With r²SCAN on r²SCAN+rVV10 geometries, we obtain for a C atom (in C7H9MgO3; bonded to 2 H and 2 C) of the adsorbed product of the step O-Mg(EtCp)* + O3 → O-Mg(EtCpO3)* (earlier: Mg(EtCp)2 binds at O-H and loses EtCp as EtCpH) on (101) surface of α-cristobalite SiO2 with a single-silanol density of 4.9 nm⁻² (surface coverage 0.61 nm⁻²) (remark: the product may have lower forms) a Q_Bader of C (ground state) of -0.01 e, a Q_Bader of C (final state, incl. core-hole charge) of -1.12 e and an adsorbate's uptake of Bader electrons in response to core ionisation (overstates the charge transfer) of 0.06.